First-principles data

| crystal | symmetry | system | method | remark | result |
|---|---|---|---|---|---|
| beta-Ga2O3 | C2/m | S on O's site next to Zn on Ga's site, charge +1, on the O site with 3 Ga at 1.84 to 1.94 Å and the Ga site with 6 O at 1.94 to 2.07 Å | r2SCAN meta-GGA | - | Bader charge of one Ga atom 3.9 Å from the defect center 2.00 e; Bader charge of one Ga atom 4.0 Å from the defect center 1.99 e; Bader charge of one O atom 5.3 Å from the defect center -1.28 e; Bader charge of one O atom 5.5 Å from the defect center -1.30 e; Bader charge of one Ga atom 5.6 Å from the defect center 1.96 e; Bader charge of one O atom 6.3 Å from the defect center -1.29 e |
| the reaction C6H6* → CHCHCHCHCHCH* on Rh(100) | - | - | rev-vdW-DF2 | this method missed its lab check | reaction barrier measured from the adsorbed reactant 1.60 eV; transition-state energy relative to the gas-phase reactant -1.32 eV |
| adsorbate-free Pt(111) surface | - | ordered monolayer of the carboxylic acid C11H5F17O2 (R-COOH → RCOO* + ½ H2, R = 1H,1H,2H,2H-perfluorodecyl) | r2SCAN+rVV10 on rev-vdW-DF2 geometries | not checked against measurements; a small difference, which magnifies errors | incremental reaction energy per added molecule (2.50 → 3.00 nm⁻², negative if exothermic) -2.2 eV; incremental reaction energy per added molecule (3.00 → 3.75 nm⁻², negative if exothermic) -1.2 eV |
| amorphous gallium-zinc oxide (1:1 Ga:Zn) | - | O atom (bonded to 2 Ga and 2 Zn; 3.87 Å from the defect) at interstitial H (charge +1; as a hydroxyl; nearest metals Ga at 2.4 Å, Zn at 2.5 Å, Ga at 2.6 Å, Zn at 3.1 Å and Zn at 3.1 Å) | r2SCAN meta-GGA | such values missed their lab check; a learned potential made the glass; includes a lasting rearrangement of the glass | nuclear quadrupole coupling constant C_Q of ¹⁷O 3.50 MHz; asymmetry ηQ of the quadrupole coupling tensor 0.81 |
| amorphous In-Ga-Zn oxide (In:Ga:Zn = 3:1:1) | - | O atom (bonded to 1 In and 2 Ga at 1.81 to 2.17 Å), defect-free, quenched sample 7 | r2SCAN meta-GGA | such values missed their lab check; a learned potential made the glass | nuclear quadrupole coupling constant C_Q of ¹⁷O 4.81 MHz; asymmetry ηQ of the quadrupole coupling tensor 0.22 |
| zinc oxide | - | substitutional Pb impurity at the Zn site (Pb_Zn), lowest-energy configuration for each charge state | HSE06 hybrid DFT | not checked against measurements | relaxation volume of the defect with charge 0 13.9 Å3; slope of the defect formation energy versus biaxial strain in the (001) plane (tensile positive) for charge state 0 -121 meV/%; strain coefficient of the formation energy for uniaxial stress along [100], tension positive, charge state q = 0 -34 meV/% |
| rutile tin dioxide | - | substitutional N impurity at the O site (N_O), M_tot = 2 μ_B at q = +3, M_tot = 1 μ_B at q = +2 | HISS | it has rearranged away from the named sites; one charge is never the lowest (negative U); such values missed their lab check | full width at half maximum of the emission band at 0 K for electron capture at charge +3 0.60 eV |
| m-zirconia | - | Ga–Cl complex (Ga_Zr–Cl_O), charge +1, spin 1/2, on the O site with 3 Zr at a mean 2.09 Å, about C1 symmetry, nucleus: Zr with 7 O at 2.06 to 2.37 Å, 2.11 Å from the atom with the most spin | DD-PBE0 on HSE06 geometries | this charge is never the stable one; the isotropic part lacks core polarization | Zr-91 spin-dipolar hyperfine constant A_dip (A∥ = A_iso + 2A_dip) 0.46 MHz |